DFT results

r2SCAN+rVV10 predicts that a surface Mo atom (bonded to 2 O and 10 Mo, and to O of the adsorbate; 1.1 Å below the adsorbate-free surface's top heavy atom) beside reacted Si(OEt)4 (split into C6H15O3Si (on Mo and O) and C2H5O (on Mo)) on Mo(110) surface with a 1/2 ML (2×1) oxygen overlayer in threefold sites (surface concentration Γ = 0.89 nm⁻²) (remark: other products may be lower) has a shortest Mo–O bond of 2.03 Å, a longest Mo–O bond of 2.13 Å, a shortest Mo–Mo bond length of 2.69 Å, a longest Mo–Mo bond length of 3.24 Å and a distance from surface Mo to the bonded O atom of the adsorbate of 2.22 Å.